DFT results

Formula	Symmetry	Method	Volume [Å³/atom]
HfNiGa	P-62m	r2SCAN meta-GGA	15.1